Computed values

According to HISS, a sodium substitutional on hafnium in monoclinic HfO$_2$ (total magnetic moment 3 μB for q = +2 and 2 μB for q = +1) (remark: the spin is unsure; the same atoms are lower as another defect; such values missed their lab check) has a vertical emission energy for radiative electron capture at charge state +2 of 4.21 eV.